r2SCAN run on amorphous phase of InGaZnO₄ (3 K/ps quench), O atom (bonded to 2 In, 1 Ga and 1 Zn; 2.95 Å from the defect) at interstitial H (charge +1; as a hydroxyl; nearest metals Ga at 2.5 Å, Zn at 2.7 Å, Zn at 2.7 Å, In at 2.8 Å and Zn at 2.8 Å) (remark: not checked against measurements; a learned potential made the glass; without the cell's charged background, about 0.2 eV higher per unit of positive charge; with the core hole its sign may differ) finished: O 1s binding energy shift without final-state effects, relative to the O average in the defect-free film = 0.20 eV, initial-state chemical shift of the O 1s XPS binding energy from the same atom's defect-free value = 0.00 eV